compound & case & functional & remark & result \\
\hline
O dangling bond (backed by one Si) near the interface of SiO2 on the polar faces of 4H-SiC & 3.3 Å into the amorphous SiO2 from interface 1, the Si face, (0001), of 4H-SiC against SiO2, total charge +1, reaction: among the atoms of O-H + H on an anion, a step that breaks Si-C, O-H and O-H and forms C-H and O-H & HSE & one path at one site in one model; a more direct path may be much lower; an end point may not be fully relaxed; more than one step, with one saddle converged; this method missed its lab check & forward barrier 1.44 eV; reverse barrier 2.38 eV \\
near-interface O vacancy in interface model 3 of SiO$_{2}$ on Si(001) & 0.1 Å into the amorphous SiO2 from interface 1, total charge 0, reaction: Si-Si + H2O → Si-OH + H-Si & RPBE & one path at one site in one model; not checked against measurements & forward barrier 1.70 eV; reverse barrier 2.17 eV; reaction energy (final less initial state) -0.47 eV \\
an O vacancy near the interface of amorphous HfO2 on amorphous SiO2 (model 2) & 1.2 Å into the amorphous SiO2 from interface 1, total charge 0, reaction: Si-Si + H2O → Si-OH + H-Si & HSE & one path at one site in one model; not checked against measurements & forward barrier 2.15 eV; reverse barrier 2.23 eV; reaction energy (final less initial state) -0.09 eV \\
SiO2 on Si0.5Ge0.5(001) strained to Si & Si dangling bond (backed by two Si and one Ge, a centre of the Pb family) near the interface, 0.9 Å into the Si0.5Ge0.5 from interface 1, total charge -1, reaction: Si-H + H in a bond of the channel → bare Si + H2 & r²SCAN & one path at one site in one model; the bonds that change differ from those named; the same calculation in HSE06 missed its lab check & forward barrier 0.81 eV \\
Si dangling bond with two Si and one O back bonds near the Si(001)/HfO$_{2}$ interface & 0.4 Å into the Si from interface 1, the upper (001) face of Si against HfO2, total charge 0, reaction: Si-H + HF → Si-F + H2 & RPBE & one path at one site in one model; not checked against measurements & forward barrier 0.58 eV; reverse barrier 1.55 eV; reaction energy (final less initial state) -0.97 eV \\
a Ge dangling bond (backed by three Si) near the interface of SiO2 on relaxed Si0.75Ge0.25(001) & 0.5 Å into the Si0.75Ge0.25 from interface 2, total charge 0, reaction: Ge• + HCl → Ge-Cl + H & r2SCAN+rVV10 & one path at one site in one model; the released atom ends up bonded, not free; not checked against measurements & forward barrier 0.82 eV; reverse barrier 0.71 eV; reaction energy (final less initial state) 0.10 eV \\
Ge dangling bond with three Ge back-bonds in the near-interface region of Ge(001) covered by HfO$_{2}$ & 0.6 Å into the Ge from interface 1, the upper (001) face of Ge against HfO2, total charge 0, reaction: Ge• + HCl → Ge-Cl + H & r²SCAN & one path at one site in one model; the released atom ends up bonded, not free; an end point may not be fully relaxed; more than one step, with one saddle converged; the path dips below its start; not checked against measurements & forward barrier 0.52 eV \\
AsGaIn≡As• defect near the interface of Al$_{2}$O$_{3}$ on As-ended In$_{0.5}$Ga$_{0.5}$As(001) & 1.4 Å into the In0.5Ga0.5As from interface 2, the lower As-terminated (001) face of In0.5Ga0.5As against Al2O3, total charge 0, reaction: among the atoms of As-Cl + H2O, a step that breaks As-Cl, Al-O, Al-O and O-H and forms As-O, O-H, O-Al, Al-Cl and Al-O & RPBE & one path at one site in one model; a more direct path may be much lower; an end point may not be fully relaxed; more than one step, with one saddle converged; the path dips below its start; not checked against measurements & forward barrier 1.87 eV \\
an O vacancy near the interface of HfSiO4 on Si(001) & 0.4 Å into the amorphous HfSiO4 from interface 1, the upper (001) face of Si against HfSiO4, total charge +2, reaction: H in the O vacancy + H on a nearby anion → the vacancy + H2 & r²SCAN & one path at one site in one model; the reactants have a lower arrangement; not checked against measurements & forward barrier 0.92 eV; reaction energy (final less initial state) 0.24 eV \\
regular Si-O bonding site near the all-amorphous interface of La$_{2}$O$_{3}$ on SiO$_{2}$ & 2.7 Å into the amorphous SiO2 from interface 1, total charge 0, reaction: Si-O + HCl → Si-Cl + H-O & RPBE & one path at one site in one model; not checked against measurements & forward barrier 3.23 eV; reverse barrier 3.72 eV; reaction energy (final less initial state) -0.50 eV \\
a Si dangling bond (backed by two Si and one Ge) near the interface of HfO2/SiO2 on Si0.75Ge0.25(001) strained to Si & 0.4 Å into the Si0.75Ge0.25 from interface 1, the upper (001) face of Si0.75Ge0.25 against SiO2, total charge 0, reaction: Si-H + HF → Si-F + H2 & RPBE & one path at one site in one model; not checked against measurements & forward barrier 2.18 eV; reverse barrier 2.42 eV; reaction energy (final less initial state) -0.23 eV \\
a Ga dangling bond (backed by three N) near the interface of SiO2 on the polar faces of GaN & 0.7 Å into the GaN from interface 1, the Ga face, (0001), of GaN against SiO2, total charge 0, reaction: among the atoms of Ga-H + H′2, a step that breaks Ga-O, Ga-H and H-H and forms Ga-H and H-H & RPBE & one path at one site in one model; a more direct path may be much lower; not checked against measurements & forward barrier 0.90 eV \\